When Mg3CuO4 (Pm-3m) is calculated with GGA-PBEsol, the DOS within ~0.4 eV of E_F is 0.170 states/eV per atom and the highest Gamma-point phonon wavenumber of the calculated cell is 548.9 cm^-1.

We ran GGA-PBEsol on Pd and found that its electron-phonon coupling parameter is 0.328 and its electronic mean free path ℓ at 300 K is 7.691 nm.